DFT-r2SCAN run on Hf3Se2S [P4/mmm, No. 123] finished: cell volume per atom = 22.6 Å^3/atom
DFT-r2SCAN run on La4Zn5P [Cmcm, No. 63] finished: cell volume per atom = 25.5 Å^3/atom
DFT-r2SCAN run on HfMnNiZn2Ge4 [Amm2] finished: cell volume per atom = 17.9 Å^3/atom
DFT-r2SCAN run on MgInGaO4 [R3m, No. 160] finished: cell volume per atom = 11.6 Å^3/atom
r2SCAN+rVV10 run on Rh4SiSe7 [R3], no spin finished: cell volume per atom = 17.8 Å^3/atom
DFT-r2SCAN run on Ti2TcO6 [Pm, No. 6] finished: cell volume per atom = 10.6 Å^3/atom
DFT-r2SCAN run on CaRu2Se5 [Pmn2_1, No. 31] finished: cell volume per atom = 20.3 Å^3/atom
DFT-r2SCAN run on Sr3MnO4 [Pmmm, No. 47] finished: cell volume per atom = 15.2 Å^3/atom
DFT-r2SCAN run on Li2NiSc2O5 [R3m, No. 160] finished: cell volume per atom = 10.0 Å^3/atom
r2SCAN+rVV10 run on Er2TiS5 [Pnma, No. 62] finished: cell volume per atom = 18.7 Å^3/atom
DFT-r2SCAN run on CuGa2RhS5 [P21/m] finished: cell volume per atom = 19.2 Å^3/atom
DFT-r2SCAN run on Ba5P2F4 [P3m1, No. 156] finished: cell volume per atom = 26.7 Å^3/atom